First-principles data

1. amorphous HfO2 with 6.7 OH per nm², carrying the product of O-H* + Ru(EtCp)(dmpd) → O-Ru(EtCp)* + Hdmpd, reaction Ru(EtCp)* + H2 → RuH(EtCp)* + H* (with that H on an atom that held the fragment), 1.19 nm² cell: rev-vdW-DF2//r2SCAN+rVV10 (remark: not checked against measurements; one patch of a glass that a learned potential made; the reference surface relaxed to a lower form) ΔE, separated reactants → adsorbed products, annealed surface 0.40 eV
2. amorphous WO3 with 4.1 OH per nm² (a model of tungsten's native oxide), reaction O-H* + Hf(NMe2)4 → O-Hf(NMe2)3* + HNMe2 (Hf(NMe2)4 = tetrakis(dimethylamido)hafnium) at a full inhibitor layer of butylphosphonic acid (bound by BuPO3H2 + OH* → PC4H10O3* + H2O; 1.4 per nm²), less one molecule per cell,, 1.46 nm² cell: HSE06-D3(BJ)//r2SCAN+rVV10 (remark: not checked against measurements; its electronic state is in doubt; may be too low, as electrons probably enter the slab's coarsely sampled conduction band; one patch of a glass that a learned potential made) reaction energy before product desorption, relative to the separated reactants -2.04 eV, ΔEr for non-interacting reactants going to non-interacting products -1.53 eV
3. TiN(100) (clean surface), reaction EtI → I* + C2H5* (EtI = iodoethane), 1.16 nm² of surface per supercell: RPBE//r2SCAN+rVV10 (remark: not checked against measurements) reaction energy before product desorption, relative to the separated reactants -0.88 eV
4. bare Cu(110), reaction MoCl5 → MoCl5* (between the inhibitors) at a full inhibitor layer of butanethiol (bound by BuSH → C4H9S* + ½ H2; 5.6 per nm²), less one molecule per cell,, 1.08 nm² cell: rev-vdW-DF2//r2SCAN+rVV10 (remark: not checked against measurements; the inhibitors move aside, over an unknown barrier) reaction energy before product desorption, relative to the separated reactants -2.13 eV
5. α-cristobalite SiO2(101) with 4.9 OCH3 per nm², reaction HfCl4 → HfCl3* + Cl* (opening one of the surface's Si-O bonds), 1.63 nm² cell: r2SCAN+rVV10 (remark: not checked against measurements) reaction energy before product desorption, relative to the separated reactants 0.41 eV
6. bare Ru(0001) surface, reaction Cu(hfac)2 → C10HCuF12O4* + H* (by C-H scission; Cu(hfac)2 = bis(hexafluoroacetylacetonato)copper), 1.57 nm² of surface per supercell: optB88-vdW//r2SCAN+rVV10 (remark: not checked against measurements) reaction energy before product desorption, relative to the separated reactants -4.41 eV
7. non-crystalline Al2O3 with 7.2 surface OH groups per square nanometer, reaction SiMe2Cl2 → SiMe2Cl* + Cl* (with one of the surface's OH pulled off it and onto the Si in the product's settled form, so that the unit has no bond to the surface; SiMe2Cl2 = dichlorodimethylsilane), 1.11 nm² of surface per supercell: ωB97M-V//r2SCAN+rVV10 (remark: not checked against measurements; a product has no bond to the surface, and might desorb; one patch of a glass that a learned potential made; the slab has a lower form) ΔE, separated reactants → adsorbed products, annealed surface -1.40 eV
8. bare W(110) surface, reaction MoCl5 → MoCl4* + Cl* at a full inhibitor layer of (3-aminopropyl)triethoxysilane (bound by APTES → SiC7H18NO2* + C2H5O*; 1.3 per nm²), 1.48 nm² of surface per supercell: r2SCAN+rVV10 (remark: not checked against measurements; other bonds change too; the reference layer relaxed to a lower form) reaction energy before product desorption, relative to the separated reactants -4.90 eV